Crystal, System, Method, Electric dipole moment at an internuclear distance of 0.45 Å [D], Electric dipole moment at an internuclear distance of 0.5 Å [D], Electric dipole moment at an internuclear distance of 0.6 Å [D], Electric dipole moment at an internuclear distance of 0.7 Å [D], Electric dipole moment at an internuclear distance of 0.8 Å [D], Electric dipole moment at an internuclear distance of 0.9 Å [D]
neutral B atom interacting with a neutral Hf atom in vacuum, "lowest electronic state found, positive if the Hf end is positive", scalar-relativistic r2SCAN, 0.85, 0.98, 1.56, 2.31, 3.01, -0.15